A C atom (bonded to H and 2 C) of intact adsorbed acetylacetone (enol) on hydroxylated m-HfO2(-111) with 2.3 terminal OH, 2.3 bridging OH and 2.3 H2O per nm² (coverage = 0.76/nm2) was studied in PBEsol ΔSCF on r2SCAN+rVV10 geometries (remark: its lab check passed, but had no case like this; at best metastable, as a reacted form is lower), where its BE(C 1s) relative to E_vac of the surface prior to adsorption (single-line experimental calibration) equals 290.38 eV. An O atom (bonded to 1 Ga and 2 Zn; 3.04 Å from the defect) at interstitial H (charge -1; as H on metal; nearest metals Zn at 1.6 Å, Zn at 1.7 Å, Zn at 2.5 Å, Zn at 3.0 Å and Ga at 3.0 Å) in amorphous Ga-Zn mixed oxide with a molar Ga-to-Zn ratio of 1:5 was studied in LAK on r2SCAN geometries (remark: such values missed their lab check; a learned potential made the glass; usually not the lowest form at this charge; includes a lasting rearrangement of the glass), where its ¹⁷O NMR quadrupolar coupling parameter C_Q equals 4.20 MHz. the wet-etch reaction in which aqueous OH⁻ breaks the Si-Si bond of silicon modeled as a SiH2(SiH3)-SiH3 cluster (1 additional explicit water molecule(s), etchant 1 mol/L, associative pathway) was studied in DLPNO-CCSD(T)/CBS//B3LYP-D4 plus ωB97M-V/SMD solvation (remark: this method missed its lab check; the change with temperature is unreliable; the vibrations don't confirm a saddle; with so few waters the barrier may be far off), where its log10 of the per-bond transition state theory rate in s⁻¹ at 80 °C in 1 M etchant equals 6.0. The reaction O(surface) + F2(g) → 2 F(surface) + 1/2 O2(g) on tetragonal SrTiO3(001) with SrO termination, initially bare, after exchange of 0.8 O/nm², each for 2 F (1.21 nm² surface cell) was studied in r2SCAN+rVV10 (remark: not checked against measurements), where its avg. reaction energy, zero to current coverage equals -5.88 eV. Within PBEsol on HSE06 geometries, the H_{i}–Ge_{Al} complex in AlN (charge -1, spin 1/2, about Cs symmetry, nucleus: N with 3 Al at 1.84 Å, 2.3 Å from the atom with the most spin) (remark: this charge is never the stable one) is found to have an isotropic part of the nitrogen-14 hyperfine tensor of 63.7 MHz, a ¹⁴N anisotropic hyperfine constant b (A∥ = a + 2b) of 6.30 MHz, a quadrupolar coupling constant CQ for nitrogen-14 of 0.93 MHz and a net unpaired spin inside the atomic Voronoi polyhedron of 0.152 electrons. Tc on Ti's site in rutile TiO2 [P42/mnm] (charge +2, spin 1/2, about C2 symmetry, nucleus: O with 3 Ti at 1.90 to 2.04 Å, 3.57 Å from the atom with the most spin, mean of 2 alike) was studied in DD-PBE0 on HSE06 geometries (remark: the sign means little, as η is near 1), where its ¹⁷O quadrupole coupling constant equals -1.47 MHz. Within RPBE//r2SCAN+rVV10, the reaction In* + 3 F* + 2 NMe3(g) → In vacancy + InF3(NMe3)2(g) at a top In atom (originally bonded to 6 F) on InF3(01-12) slab (1.17 nm² surface cell) (remark: not checked against measurements) is found to have a ΔE_overall per atom removed of 1.44 eV. gaseous RhH(PF3)2 (name: hydridobis(trifluorophosphine)rhodium) was studied in binary-encounter-Bethe (BEB) theory on G0W0 levels//ωB97X-D3(BJ) (remark: not checked against measurements), where its Maxwellian-averaged ionization rate coefficient at an electron temperature of 2 eV equals 5.3e-16 m³/s, its Maxwellian-averaged ionization rate coefficient at an electron temperature of 3 eV equals 3.6e-15 m³/s, its Maxwellian-averaged ionization rate coefficient at an electron temperature of 5 eV equals 2.2e-14 m³/s and its Maxwellian-averaged ionization rate coefficient at an electron temperature of 10 eV equals 1.1e-13 m³/s. The Ag_{i} defect in GaAl3P4 [P-43m] (alloy with an ordered atomic arrangement) was studied in r2SCAN with HSE06 band edges (remark: a lower state may be missing; less sure for a partly filled d or f shell), where its transition level (+/−) above Ev equals 1.99 eV and its transition level (+/−) below Ec equals 0.31 eV. Within PBE0-D3(BJ)//ωB97X-D3(BJ), the gas-phase oxidative addition Ni(PF3)3 + CH4 → NiH(CH3)(PF3)3 (remark: the same calculation in ωB97M-V missed its lab check on transition metals' reaction enthalpies; a species has a lower, rearranged form) is found to have an enthalpy change of the reaction at 298 K of 74.7 kJ/mol. ferroelectric orthorhombic (Pca2_1) Hf0.5Zr0.5O2(111) sandwiched between short-circuited Pt(111) electrodes (6 cation planes thick, ordered alloy, fcc Pt strained to fit the film, abrupt single-domain model, polarization counted from cubic fluorite, with Nb in place of all the outermost cations and 1/2 O added for each outermost cation at its top interface, polarized away from the top interface) was studied in TASK on r2SCAN+rVV10 geometries (remark: not checked against measurements; an electrode reconstructed; an electrode reconstructed in the reference capacitor), where its electron barrier shift ΔΦe at the upper interface (nonstoichiometric minus stoichiometric) equals -0.57 eV. the first transition state in the aqueous cleavage of the Si-O bond of Si(OSiH3)2(OH)-OH (a cluster model of SiO2) by HF with HCl (3 further explicit waters, etchant at 1 mol/L, its parts already together, associative path; at this point: Si-F forms and 3 H transfers) was studied in B3LYP-D4/C-PCM, where its length of the Si–O bond to the leaving group equals 1.770 Å, its magnitude of the imaginary wavenumber equals 250 cm-1, its r(Si–F, forming) equals 2.293 Å and its attack angle relative to the bond to the leaving group equals 174 degrees. Ru at the Σ7(321)[-111] symmetric tilt GB in fcc Rh (areal solute density 1.23 atoms/nm²) was studied in RPBE (remark: the same calculation in r2SCAN missed its lab check), where its segregation energy at the most stable site, relative to the most stable site in bulk Rh (negative = bound) equals -0.05 eV. Within HSE06, the H_{i}–La_{Zr} complex in HfZrO4 [Pc] (polar orthorhombic phase, Hf and Zr in alternate (001) planes, charge +1, spin 1/2, about C1 symmetry, nucleus: La with 8 O at 2.30 to 2.91 Å and 1 H at 2.92 Å, part of the defect, 2.31 Å from the atom with the most spin) (remark: a lower, rearranged state exists) is found to have a net unpaired spin inside the atomic Voronoi polyhedron of 0.032 electrons, a s-orbital spin population in the atom's PAW sphere of 0.004 electrons, a site-projected net spin of p character (PAW sphere) of 0.019 electrons, a Nd↑ − Nd↓ in the atom's PAW sphere of 0.007 electrons and a Nf↑ − Nf↓ in the atom's PAW sphere of 0.005 electrons. Within PBEsol on r2SCAN geometries, the Ga_{Zr} defect in Zr [P6_3/mmc] (remark: not checked against measurements) is found to have a Ga defect formation energy (reference: elemental bulk Ga) of -0.98 eV. The band of the umbrella of CH3 bonded to N (2 modes per cell) at the reacting site after the step SiMe3(NMe2) → SiMe3* + NMe2* on p(2×2) buckled-dimer reconstruction of clean Ge(100) (cell area 1.3 nm²) was studied in r2SCAN+rVV10 (remark: not checked against measurements; the product may have lower forms), where its IR intensity per cell with the field normal to the surface equals 1.1 km/mol. dissociation of adsorbed Ti(CH3)Cl3 into Ti(CH2)Cl3* and H* on Al-terminated Al3Ti(110) bearing 5.7 C2H5 per nm² (surface cell area 1.4 nm²) was studied in harmonic transition-state theory on rev-vdW-DF2 (remark: this method missed its lab check on clean surfaces' barriers; the layer rearranges into a higher form than its reference, and a lower one may exist; a lower path may have been missed; may be too fast, as any rise to the separated fragments isn't counted), where its log10 of the reactive sticking probability at 300 °C, assuming no blocking by the layer equals -18.2. Al4 cluster adsorbed on clean TiC(100) (most favorable adsorption geometry found, cluster unreacted with the surface) was studied in PBEsol (remark: the same calculation in r2SCAN+rVV10 missed its lab check), where its Eb = [n E_adatom/slab − E_cluster/slab − (n − 1) E_slab]/n equals 0.90 eV, its dissociation energy for loss of one atom as an isolated adatom equals 2.09 eV, its per-atom energy with the bulk metal as zero equals 0.00 eV, its Eb = (E_slab + n E_atom − E_cluster/slab)/n equals 3.81 eV and its ΔE of fission into supported clusters of size 2 and 2 equals 2.69 eV. the reaction Al(hfac)I* → AlI* + hfac* on Al/Cu-terminated θ-CuAl2(101) (hfac: hexafluoroacetylacetonate) was studied in RPBE//rev-vdW-DF2 (remark: the surface itself rearranges), where its activation energy (Ea) relative to the adsorbed reactant state equals 1.27 eV. an Pt atom occupying an Ti site in amorphous Ti42Si8N50 (sample mean, one value per site) was studied in RPBE on r2SCAN geometries (remark: not checked against measurements; a learned potential made the glass; some hops don't start from their lowest state; some hops differ from the host atom's; only 2 sites gave a value; sites were chosen for an easy hop of the host's atom), where its binding energy with an adjacent titanium vacancy, positive when binding is favorable equals -0.13 eV. Within r2SCAN+rVV10, initially bare Al(100), after adsorbing 12.6 S per nm² (1.27 nm² cell) (remark: a rebuilt layer, which a real surface needn't reach; this method missed its lab check on level shifts) is found to have an electronic work function of 5.20 eV and a change in surface work function compared with the surface before modification of 0.78 eV. the first transition state in the aqueous cleavage of the Zn-O bond of Zn(OH)(H2O)2-OGa(OH)2(H2O) (a cluster model of an oxide of In, Ga, Zn or Sn, such as IGZO or ITO) by HCl (3 further explicit waters, etchant at 1 mol/L, its parts already together, a path on which the metal first binds the new group; at this point: Zn-Cl forms) was studied in ωB97M-V/SMD//B3LYP-D4, where its Zn-O WBO (bond to leaving group) equals 0.15. Dissolved Be in Pd2Si [P-62m] (rich limits from the elemental reference phases or the onset of spontaneous vacancy formation, neglecting secondary compound phases) was studied in optB86b-vdW on r2SCAN geometries (remark: the same calculation in r2SCAN missed its lab check; this route is in doubt), where its equilibrium activation energy Q for diffusion via Pd vacancies in the Pd-rich limit, measured from its lowest-energy site equals 4.86 eV and its equilibrium activation energy Q for diffusion via Pd vacancies in the Si-rich limit, measured from its lowest-energy site equals 1.64 eV. Within r2SCAN-D4//ωB97X-D3(BJ), the gas-phase dissociative ionization e⁻ + GeCl3(SMe) → GeCl3 + SMe⁺ (rearranged) + 2 e⁻ (remark: not checked against measurements) is found to have a thermochemical threshold at 0 K of 10.86 eV.